Simulation summary

| Compound | System | Functional | Remark | E − Ev of Ge for the vertical +1 → 0 transition [eV] | E_relax after vertical transition (+1 → 0) [eV] | Offset ΔQ of the potential energy minima in the configuration coordinate diagram, +1/0 [amu^½ Å] |
|---|---|---|---|---|---|---|
| a Ge dangling bond (backed by three Ge) near the interface of GeO2 on Ge(110) | 0.7 Å into the Ge from interface 2 | HSE06 hybrid DFT | one site in one model; one charge is only metastable; this method failed its lab check on Si and SiC | 0.07 | 0.30 | 4.2 |